Simulation summary

We ran HSE06 on r2SCAN+rVV10 geometries on 6.25 cat.% Gd + 3.12 cat.% Ti co-doped tetragonal HfO<sub>2</sub> (P42/nmc) with compensating O vacancies on 1.56% of O sites (zero stress, one Hf<sub>29</sub>Gd<sub>2</sub>TiO<sub>63</sub> special quasirandom structure (SQS)) (remark: not checked against measurements; 4f levels left out) and found that its computed energy gap (counting any defect levels) is 5.38 eV.
When a C atom (bonded to 2 O and C, and to Ir of the surface) of intact adsorbed CF3COOH on pristine iridium (111) substrate (at a coverage of 0.98/nm²) is calculated with r2SCAN ΔSCF on r2SCAN+rVV10 geometries (remark: its lab check passed, but had no case like this), the C 1s BE (vs. E<sub>F</sub>, one-point calibration to experiment) is 286.43 eV.
When an O atom (bonded to 2 W at 2.10 to 2.23 Å and 2 Hf at 2.19 to 2.40 Å; 1.6 Å into the orthorhombic Hf0.5Zr0.5O2 from the electrode's outer plane that the polarization points away from) in a stack of W(001)/orthorhombic Hf<sub>0.5</sub>Zr<sub>0.5</sub>O<sub>2</sub>/W(001) stack with 6.0 extra O atoms per nm² is calculated with LAK ΔSCF on r2SCAN geometries (remark: atoms' shifts narrowly missed their lab check; one small model of the interface; the stack has a lower, rebuilt form; the oxide's binding energies are probably too high), the O 1s BE (vs. E<sub>F</sub>, calibrated to one measured line) is 530.07 eV.
When an In atom (bonded to 5 O; 3.96 Å from the defect) at an O vacancy holding one H (charge +1; as H on metal; the missing O was bonded to 2 In and 1 Ga; nearest metals Ga at 1.6 Å, In at 2.2 Å, In at 2.6 Å, In at 3.2 Å and In at 3.6 Å) in a-In–Ga–Zn–O with cation ratio In:Ga:Zn = 3:1:1 is calculated with r2SCAN (remark: such values missed their lab check, which had only other elements; a learned potential made the glass), the nuclear quadrupole interaction constant C_Q(¹¹⁵In) is 307 MHz and the electric-field-gradient (EFG) asymmetry η is 0.33.
When slip by 1/3[2-1-10] on the (0001) plane in Re (P6<sub>3</sub>/mmc) is calculated with RPBE on r2SCAN geometries (remark: not checked against measurements), the unstable stacking energy, atoms relaxed laterally as well as along the fault normal is 653 mJ/m².
We ran r2SCAN+rVV10 on the reaction CH3O3S* + H2 → MeSO3H + H* at a full inhibitor layer of methanesulfonic acid (bound by MeSO3H + OH* → CH3SO3* + H2O; 0.7 per nm²) on methylated amorphous SiO2 (a model of SiOCH), with 2.8 Si-CH3 and 1.4 OH per nm² (1.45 nm² cell) (remark: this method missed its lab check on layers' densities and losses; one patch of a glass that a learned potential made; the slab may have a lower form) and found that its E<sub>TS</sub> − E<sub>IS</sub>, with the adsorbed state as initial state (IS) is 1.77 eV, its transition-state energy relative to the separated reactants is 1.70 eV, its reaction energy before product desorption, relative to the separated reactants is 0.82 eV, its E(separated products) − E(separated reactants) is 1.34 eV and its E<sub>des</sub> of the gaseous product is 0.52 eV.
When the gas-phase EI fragmentation PtF<sub>4</sub> + e⁻ → [PtF<sub>3</sub>]⁺ + F + 2e⁻ is calculated with CCSD(T)//ωB97X-D3(BJ) (remark: not checked against measurements; a ground state's spin is unsure), the 0 K thermochemical threshold energy is 14.62 eV.
We ran r2SCAN+rVV10 on a 4-atom Ru cluster on TiN(111), with a full layer of O in the places of the next N, and H on one O in three (adsorbed without reacting with the surface) (remark: this method missed its lab check; rests on an intact structure that is metastable against reacting with the surface; the flat form may be barely stable, or a saddle; its magnetic state differs between methods; an idealized termination) and found that its energy of the heaped or upright form less the flat-lying form is -1.50 eV.
When a surface N atom (bonded to 3 H and Al; donating 2 H bonds to F, donating 2 H bonds to N; level with the adsorbate-free surface's top heavy atom) beside reacted hexafluorobutadiene (split into C4HF5 (with H from the slab, on N) and F (with no bond to the surface)) on NH<sub>2</sub>-terminated AlN(0001) with NH<sub>3</sub> replacing NH<sub>2</sub> on one in four of the top Al atoms (at a coverage of 1.00/nm²) is calculated with r2SCAN+rVV10 (remark: the slab has an unscreened polarization field; other products may be lower), the minimum bond distance r<sub>min</sub>(N–H) is 1.01 Å, the largest bonded N–H distance is 1.13 Å, the d_N-Al is 1.89 Å, the shortest H···N distance as hydrogen-bond donor is 2.01 Å and the shortest H···F distance as hydrogen-bond donor is 1.31 Å.
When NiSi<sub>2</sub> (Fm-3m) (Si-rich by 0.2 at.%) is calculated with r2SCAN + transition-state theory with r2SCAN vibrations (remark: this method missed its lab check on diffusion in compounds; which defect holds an off-stoichiometry is unsure; leaves out a mechanism that could be faster), the E<sub>a</sub> of the net-transport (non-tracer) diffusivity of Si at 300 °C is 2.30 eV, the log10 of the mass-transport (non-tracer) diffusion coefficient of Si in cm²/s at 100 °C is -31.0, the log10 of the mass-transport (non-tracer) diffusion coefficient of Si in cm²/s at 300 °C is -20.2, the log10 of the mass-transport (non-tracer) diffusion coefficient of Si in cm²/s at 400 °C is -17.2, the pre-exponential term D<sub>0</sub> of Si diffusion (net transport, not tracer) is 1 cm²/s and the activation volume ΔV* of the net-transport diffusion coefficient of Si (not the tracer coefficient) is 0.79 atomic volumes.
We ran one-shot HSE06 on r2SCAN+rVV10 orbitals and geometries on a freestanding HfO<sub>2</sub> membrane with (001) faces and 6 cation layers, derived from the centrosymmetric Pbcn polymorph (indices for (a, b, c) = (4.9, 5.7, 5.2) Å, 2 H<sub>2</sub>O(ads) per 28 Å² on each side) (remark: the same calculation in r2SCAN+rVV10 missed its lab check) and found that its γ<sub>surf</sub> (mean of both faces, relative to the crystal and free H2O at 0 K) is -0.14 J m⁻² and its mean H<sub>2</sub>O uptake energy per molecule, relative to the adsorbate-free film (negative if downhill) is -1.565 eV.
We ran RPBE//rev-vdW-DF2 on SiH<sub>2</sub>Cl<sub>2</sub> adsorbed on the Si-terminated HfSi(210) surface (b < c < a) (remark: the same calculation in rev-vdW-DF2 missed its lab check) and found that its chemisorption or physisorption energy (negative if bound) is -0.65 eV and its formation energy (gas-phase references: HCl, SiH<sub>4</sub>, H<sub>2</sub>) is -2.07 eV.
We ran DD-PBE0 on the O-site N dopant in a-InGaZnO<sub>4</sub> (former O site (originally Zn/Zn/In/Zn neighbors at 1.92/1.95/2.09/2.22 Å), E<sub>F</sub> at CB edge, vs. 1/2 N<sub>2</sub> and 1/2 O<sub>2</sub>) (remark: a learned potential made the glass; not checked against measurements, and a related check on crystals missed; one site in one model) and found that its defect formation energy E^f[X^q] for q = +1 is 6.11 eV and its defect formation energy E^f[X^q] for q = -1 is 3.78 eV.
We ran r2SCAN with HSE06 band edges on Zr replacing Al in ordered In<sub>0.125</sub>Al<sub>0.875</sub>N (Cm) (chemically ordered alloy, 4b position with a first shell of 4 N at a mean radius of 1.90 Å, μ − μ<sub>element</sub> = -3.96 eV for Zr and -3.06 eV for Al) (remark: not checked against measurements) and found that its ΔE<sub>f</sub>(q = +1) with the Fermi energy at the VBM is -1.19 eV, its ΔE<sub>f</sub>(q = -1) with the Fermi energy at the VBM is 8.01 eV and its defect formation energy at mid-gap is 1.08 eV.
When the vacancy left by removing a top Ga atom (originally bonded to 3 F and 2 O) and 3 F on (010) surface of fluorinated β-Ga<sub>2</sub>O<sub>3</sub>, 11.6 F atoms/nm² (surface unit cell of 1.37 nm²) is calculated with r2SCAN+rVV10 (remark: not checked against measurements; the surface is metastable, as it has a lower form), the change in energy once the other metal atoms can change sites is -1.22 eV.
We ran r2SCAN on a regular O atom near the interface of amorphous Al2O3 on amorphous In3GaZn2O8 (2.3 Å into the amorphous In3GaZn2O8 from interface 1, total charge +1, reaction: O-H → H on another O, sought towards the channel's middle) (remark: one path at one site in one model; the reactants have a lower arrangement; only H's modes are counted, with one too many at the saddle; not checked against measurements) and found that its zero-point vibrational energy (ZPVE) correction to the forward barrier height, with H is -0.047 eV, its zero-point energy of the transition state minus that of the reactant state, with deuterium is -0.033 eV, its ΔZPE‡_rev (H) is -0.050 eV, its zero-point energy correction to the reverse barrier for deuterium is -0.036 eV, its ΔZPE of reaction for H is 0.003 eV and its zero-point vibrational energy (ZPVE) correction to the energy of reaction, deuterium case is 0.002 eV.